DFT results

a-SiO2 terminated by OH at an areal density of 4.1 nm⁻², band of the O-H stretch of OH bonded to Si (2 modes per cell) at the reacting site after the step O-H* + O-Ru(C5H5)* → (O)2Ru* + CpH (earlier: RuCp2 binds at O-H and loses Cp as CpH), computational cell 1.5 nm² in area by r2SCAN+rVV10 (remark: one small patch, and a learned potential made the glass; the product may have lower forms) -> average bond length for the stretching mode 0.960 Å, bond-projected interatomic force constant in Cartesian coordinates 50.8 eV/Å²